α-Al2O3 (space group R-3c), Os on Al's site, charge +1, spin 1, about C1 symmetry | HSE06 (remark: not fully relaxed) | total spin-up minus spin-down population of the Al atoms 0.03 electrons | total spin-up minus spin-down population of the O atoms 0.47 electrons | total spin-up minus spin-down population of the Os atoms 1.49 electrons
wurtzite aluminium nitride (space group No. 186), C atom occupying a N lattice site paired with an O atom occupying a N lattice site (C_N–O_N), charge +1, spin 1/2, about C1 symmetry | r2SCAN on HSE06 geometries | total spin-up minus spin-down population of the Al atoms 0.13 electrons | total spin-up minus spin-down population of the C atoms 0.59 electrons | total spin-up minus spin-down population of the N atoms 0.28 electrons | total spin-up minus spin-down population of the O atoms 0.00 electrons
hafnon (hafnium orthosilicate), Al atom occupying a Si lattice site paired with Si on the Hf site (Al_Si–Si_Hf), charge -2, spin 1/2, about C1 symmetry | HSE06 | total spin-up minus spin-down population of the Al atoms 0.00 electrons | total spin-up minus spin-down population of the Hf atoms 0.01 electrons | total spin-up minus spin-down population of the O atoms 0.35 electrons | total spin-up minus spin-down population of the Si atoms 0.64 electrons
baddeleyite-type hafnium dioxide, Al atom occupying a Hf lattice site paired with a Lu atom occupying a Hf lattice site (Al_Hf–Lu_Hf), charge -1, spin 1/2, about C1 symmetry | PBEsol on HSE06 geometries (remark: this charge is never the stable one) | total spin-up minus spin-down population of the Al atoms 0.00 electrons | total spin-up minus spin-down population of the Hf atoms -0.01 electrons | total spin-up minus spin-down population of the Lu atoms 0.01 electrons | total spin-up minus spin-down population of the O atoms 1.00 electrons
rutile titania, Al atom occupying a Ti lattice site paired with the H interstitial (Al_Ti–H_i), charge +1, spin 1/2, about C1 symmetry | DD-PBE0 on HSE06 geometries | total spin-up minus spin-down population of the Al atoms -0.01 electrons | total spin-up minus spin-down population of the H atoms 0.00 electrons | total spin-up minus spin-down population of the O atoms 1.06 electrons | total spin-up minus spin-down population of the Ti atoms -0.05 electrons
beta-trisilicon tetranitride, Al atom occupying a Si lattice site paired with Si on the N site (Al_Si–Si_N), charge +1, spin 1/2, on the N site with 3 Si at a mean 1.73 Å, about C1 symmetry | DD-PBE0 on HSE06 geometries (remark: this charge is never the stable one) | total spin-up minus spin-down population of the Al atoms 0.10 electrons | total spin-up minus spin-down population of the N atoms 0.32 electrons | total spin-up minus spin-down population of the Si atoms 0.58 electrons
diamond (carbon), substitutional Al dopant paired with a substitutional N dopant (Al_C–N_C), charge +1, spin 1/2, about Cs symmetry | HSE06 (remark: probably depends on the cell's size) | total spin-up minus spin-down population of the Al atoms 0.05 electrons | total spin-up minus spin-down population of the C atoms 0.95 electrons | total spin-up minus spin-down population of the N atoms 0.00 electrons
hafnium zirconate (space group No. 7), Al atom occupying a Zr lattice site paired with a Si atom occupying a Hf lattice site (Al_Zr–Si_Hf), polar orthorhombic phase, Hf and Zr in alternate (001) planes, charge 0, spin 1/2, about C1 symmetry | r2SCAN on HSE06 geometries (remark: a lower, rearranged state exists) | total spin-up minus spin-down population of the Al atoms 0.00 electrons | total spin-up minus spin-down population of the Hf atoms -0.01 electrons | total spin-up minus spin-down population of the O atoms 1.03 electrons | total spin-up minus spin-down population of the Si atoms -0.01 electrons | total spin-up minus spin-down population of the Zr atoms -0.01 electrons
zircon (ZrSiO4), Al atom occupying a Si lattice site paired with a vacant O site (Al_Si–Va_O), charge +2, spin 1/2, about C1 symmetry | HSE06 | total spin-up minus spin-down population of the Al atoms 0.00 electrons | total spin-up minus spin-down population of the O atoms 1.02 electrons | total spin-up minus spin-down population of the Si atoms 0.00 electrons | total spin-up minus spin-down population of the Zr atoms -0.02 electrons
rutile GeO2 (space group P42/mnm), Al on Ge's site next to a vacancy of O, charge 0, spin 1/2, about C2v symmetry | r2SCAN on HSE06 geometries (remark: this charge is never the stable one) | total spin-up minus spin-down population of the Al atoms 0.03 electrons | total spin-up minus spin-down population of the Ge atoms 0.52 electrons | total spin-up minus spin-down population of the O atoms 0.45 electrons
bixbyite indium sesquioxide (space group No. 206), Al atom occupying an In lattice site paired with a Mo atom occupying an In lattice site (Al_In–Mo_In), charge +2, spin 1/2, on the In site with 6 O at a mean 2.18 Å and the In site with 6 O at a mean 2.19 Å, about C1 symmetry | PBEsol on HSE06 geometries | total spin-up minus spin-down population of the Al atoms 0.00 electrons | total spin-up minus spin-down population of the In atoms 0.10 electrons | total spin-up minus spin-down population of the Mo atoms 0.65 electrons | total spin-up minus spin-down population of the O atoms 0.25 electrons
baddeleyite (zirconium oxide), Al atom occupying a Zr lattice site paired with a N atom occupying an O lattice site (Al_Zr–N_O), charge +1, spin 1/2, on the O site with 3 Zr at a mean 2.09 Å, about C1 symmetry | r2SCAN on HSE06 geometries (remark: this charge is never the stable one) | total spin-up minus spin-down population of the Al atoms 0.00 electrons | total spin-up minus spin-down population of the N atoms 0.78 electrons | total spin-up minus spin-down population of the O atoms 0.22 electrons | total spin-up minus spin-down population of the Zr atoms 0.00 electrons
cubic Y2O3 (space group Ia-3), Al on Y's site next to Al on Y's site, charge +1, spin 1/2, on the Y site with 6 O at a mean 2.28 Å and the Y site with 6 O at a mean 2.28 Å, about C1 symmetry | PBEsol on HSE06 geometries (remark: a lower, rearranged state exists) | total spin-up minus spin-down population of the Al atoms -0.01 electrons | total spin-up minus spin-down population of the O atoms 1.02 electrons | total spin-up minus spin-down population of the Y atoms -0.01 electrons
h-boron nitride (space group No. 194), Al atom occupying a B lattice site paired with an Al atom occupying a B lattice site (Al_B–Al_B), at the measured lattice, charge +1, spin 1/2, about C2 symmetry | HSE06 | total spin-up minus spin-down population of the Al atoms 0.00 electrons | total spin-up minus spin-down population of the B atoms 0.01 electrons | total spin-up minus spin-down population of the N atoms 0.98 electrons
sinoite (disilicon dinitride oxide), Al atom occupying a Si lattice site paired with an Al atom occupying a Si lattice site (Al_Si–Al_Si), charge -1, spin 1/2, about C1 symmetry | HSE06 | total spin-up minus spin-down population of the Al atoms 0.00 electrons | total spin-up minus spin-down population of the N atoms 0.94 electrons | total spin-up minus spin-down population of the O atoms 0.05 electrons | total spin-up minus spin-down population of the Si atoms 0.01 electrons
4H-carborundum, Al atom occupying a Si lattice site paired with a B atom occupying a Si lattice site (Al_Si–B_Si), 4H polytype, charge -1, spin 1/2, on the hexagonal site of Si and the quasi-cubic site of Si, about Cs symmetry | HSE06 | total spin-up minus spin-down population of the Al atoms 0.01 electrons | total spin-up minus spin-down population of the B atoms 0.01 electrons | total spin-up minus spin-down population of the C atoms 0.94 electrons | total spin-up minus spin-down population of the Si atoms 0.05 electrons